DFT results

In3Al2P4Sb (Imm2), -0.8% uniaxial strain along [100] | HSE06 | cell parameter a: 4.093 Å | b: 4.152 Å | c lattice constant: 29.43 Å | mass density: 4.276 g/cm3 | mean nearest-neighbour distance: 2.487 Å | min. In–1NN distance: 2.541 Å
Mg₂CdZnS₄ (No. 121) | r2SCAN | cell parameter a: 5.670 Å | c lattice constant: 11.18 Å | mass density: 3.276 g/cm3 | mean nearest-neighbour distance: 2.396 Å
Pb5SSe2Te2 (I4mm) | r2SCAN | cell parameter a: 4.450 Å | c lattice constant: 31.90 Å | mass density: 7.787 g/cm3 | mean nearest-neighbour distance: 2.973 Å
MgHg₃Te₄ (No. 121) | r2SCAN | cell parameter a: 6.547 Å | c lattice constant: 13.10 Å | mass density: 6.725 g/cm3 | mean nearest-neighbour distance: 2.817 Å
ZrMn₂O₆ (No. 162), under an applied pressure of 5 GPa | HSE06 (remark: not the ground state) | cell parameter a: 4.810 Å | c lattice constant: 4.515 Å | mass density: 5.454 g/cm3 | mean nearest-neighbour distance: 1.891 Å | min. Mn–1NN distance: 1.866 Å | longest Mn–neighbour distance in the first coordination sphere: 1.866 Å
beta-BaHfP₂O₈, biaxially strained by +0.75% in the (0001) plane | r2SCAN | cell parameter a: 5.303 Å | c lattice constant: 7.476 Å | mass density: 4.613 g/cm3 | mean nearest-neighbour distance: 1.692 Å | min. P–1NN distance: 1.504 Å | longest P–neighbour distance in the first coordination sphere: 1.547 Å
Rb₂SrCd₂S₄ (No. 12), biaxially strained by +2% in the (001) plane | r2SCAN | cell parameter a: 16.57 Å | b: 4.352 Å | c lattice constant: 7.943 Å | mass density: 3.783 g/cm3 | mean nearest-neighbour distance: 2.793 Å | min. Rb–1NN distance: 3.509 Å
GaAl6BN8 (P-4m2) | r2SCAN | cell parameter a: 6.087 Å | c lattice constant: 4.279 Å | mass density: 3.713 g/cm3 | mean nearest-neighbour distance: 1.802 Å | min. Ga–1NN distance: 1.947 Å | longest Ga–neighbour distance in the first coordination sphere: 1.947 Å
MgRuPb₂O₆ (No. 12) | PBEsol | cell parameter a: 9.573 Å | b: 5.549 Å | c lattice constant: 5.622 Å | mass density: 8.682 g/cm3 | mean nearest-neighbour distance: 2.043 Å | lattice parameter β (conventional cell): 125.5 degrees
BaSrAu4 (P6/mmm) | r2SCAN | cell parameter a: 4.796 Å | c lattice constant: 8.088 Å | mass density: 10.44 g/cm3 | mean nearest-neighbour distance: 2.990 Å
rubidium tellurate (Rb₂TeO₄) (No. 121) | r2SCAN | cell parameter a: 6.687 Å | c lattice constant: 9.251 Å | mass density: 2.911 g/cm3 | mean nearest-neighbour distance: 2.109 Å
Ti6Ga2C (P4/mmm), +2% uniaxial strain along [001] | r2SCAN | cell parameter a: 4.106 Å | c lattice constant: 8.139 Å | mass density: 5.309 g/cm3 | mean nearest-neighbour distance: 2.426 Å | min. C–1NN distance: 2.053 Å | longest C–neighbour distance in the first coordination sphere: 2.133 Å